initially bare Al(100), after adsorbing 18.9 S per nm², reaction S(g) → S(surface), 1.27 nm² cell
functional: r2SCAN+rVV10
remark: this method missed its lab check; a rebuilt layer, which a real surface needn't reach
mean reaction energy (from zero up to this coverage): -5.12 eV

F/ZrN(100) with 14.3 F atoms nm⁻² adsorbed on the originally clean surface, reaction 1/2 F2(g) → F(surface), 0.84 nm² cell
functional: rev-vdW-DF2//r2SCAN+rVV10
remark: not checked against measurements; a rebuilt layer, which a real surface needn't reach; the slab may be too thin
mean reaction energy (from zero up to this coverage): -4.38 eV
mean reaction energy (from 9.5 per nm² up to this coverage): -3.96 eV

bare Rh(100) following hydrogen adsorption, 10.5 × 10¹⁴ cm⁻² H added, reaction H(g) → H(surface), 1.15 nm² cell
functional: rev-vdW-DF2//r2SCAN+rVV10
remark: r2SCAN+rVV10 missed its lab check; r2SCAN+rVV10's magnetism here may be an artefact
mean reaction energy (from zero up to this coverage): -2.93 eV

initially bare β-Si3N4(10-10), after adsorbing 6.0 H per nm², reaction H(g) → H(surface), 1.32 nm² cell
functional: RPBE//r2SCAN+rVV10
remark: not checked against measurements; a rebuilt layer, which a real surface needn't reach
mean reaction energy (from zero up to this coverage): -3.74 eV

bare Ag(100) following oxygen adsorption, 18.1 × 10¹⁴ cm⁻² O added, reaction H2O(g) → O(surface) + H2(g), 1.33 nm² cell
functional: r2SCAN+rVV10
remark: this method missed its lab check; a rebuilt layer, which a real surface needn't reach; the slab may be too thin
mean reaction energy (from zero up to this coverage): 1.93 eV

initially bare GaN(101̄0) with 3.0 N per nm² removed and 3 Br put in place of each, reaction N(surface) + 3 HBr(g) → 3 Br(surface) + NH3(g), 0.99 nm² cell
functional: HSE06//r2SCAN+rVV10
remark: not checked against measurements; a rebuilt layer, which a real surface needn't reach
mean reaction energy (from zero up to this coverage): -3.42 eV
mean reaction energy (from 2.0 per nm² up to this coverage): -2.35 eV

4H-SiC(0001) surface with every top-layer Si capped by one H, after 12.2 H per nm² are exchanged for I, reaction H(surface) + 1/2 I2(g) → I(surface) + 1/2 H2(g), 0.98 nm² cell
functional: r2SCAN+rVV10
remark: this method missed its lab check on metals; a rebuilt layer, which a real surface needn't reach; on the hexagonally stacked one of this polytype's two terraces
mean reaction energy (from zero up to this coverage): 0.68 eV

(2×1)-reconstructed Ge(100) with one H on every dimer atom after H→Cl exchange of 0.8 per nm², reaction H(surface) + 1/2 Cl2(g) → Cl(surface) + 1/2 H2(g), 1.28 nm² cell
functional: r2SCAN+rVV10
remark: this method missed its lab check on metals
mean reaction energy (from zero up to this coverage): -1.67 eV